1. HCOOH* dissociation into CHOH* + O* on the Mo(110) surface at an acac coverage of 2.3 nm⁻², 1.75 nm² cell, acac: acetylacetonate: optB88-vdW//rev-vdW-DF2 (remark: not checked against measurements; the layer has a lower arrangement that the search missed) Δ_rE for separately adsorbed species -1.38 eV
2. CH2NCH(a) → CHNCH(a) + H(a) on the Pt(111) facet: rev-vdW-DF2 (remark: not checked against measurements) Δ_rE for separately adsorbed species 0.13 eV
3. the reaction Cu(cyclo[CCHCHCHCH])(P(CH3)3)* → Cu(P(CH3)3)* + cyclo[CCHCHCHCH]* on Al/Cu-terminated η2-CuAl(001) (axes b < c < a): optB88-vdW//rev-vdW-DF2 (remark: this method puts whole depositions too far uphill) Δ_rE for separately adsorbed species -0.29 eV
4. AlI dissociation step on Al-terminated NiAl(100) (AlI(a) → Al(a) + I(a)): r2SCAN+rVV10//rev-vdW-DF2 (remark: this method puts whole depositions too far uphill) Δ_rE for separately adsorbed species -0.55 eV